DFT results

formula & method & remark & result \\
\hline
NbN/(AlN)_13/GaN stack with ε = +0% and In at channel plane 2 & LDA & planes in order from the GaN & carrier density per unit area 41.2 10¹²/cm²; averaged barrier height φ$_{avg}$ 1.71 eV; buckling height of the least buckled nitride plane 0.53 Å; 2DEG depth z$_{2DEG}$ 3.34 Å; subband splitting ΔE 0.885 eV \\
NbC on nitride planes Al·Al·Al·Al·Al·Al·Al·Al·Al·Al·Al on GaN at −2.4% strain, In in channel plane 3 & GGA-PBEsol & planes in order from the GaN & carrier density per unit area 18.9 10¹²/cm²; buckling height of the least buckled nitride plane 0.60 Å; 2DEG depth z$_{2DEG}$ 5.76 Å; subband splitting ΔE 1.18 eV \\
HfN on nitride planes Al·Ga·Al·Ga·Al·Ga on GaN at +0% strain, In in channel plane 2 & LDA & planes in order from the GaN & carrier density per unit area 12.3 10¹²/cm²; averaged barrier height φ$_{avg}$ 0.904 eV; buckling height of the least buckled nitride plane 0.55 Å; 2DEG depth z$_{2DEG}$ 3.26 Å; subband splitting ΔE 0.865 eV \\